Computed values

- NaO [Cmce], neutral F at an interstitial site, 32-atom cell: DFT (r2SCAN) net spin moment of the cell 1 μB, largest spin moment on one atom 0.116 μB